{"compound": "CsInGe2I6", "space_group": "R3", "method": "r2SCAN+rVV10", "net magnetic moment [μB/atom]": 0.00}